Computed values

## Hf2TiSnO8 (P2), (100) surface, against: Si
band alignment (HSE06, as a correction to r2SCAN+rVV10) results
remark: about 0.3 eV more on a face of like energy
energy barrier for hole transfer from silicon calculated with the HSE06 hybrid functional: 3.48 eV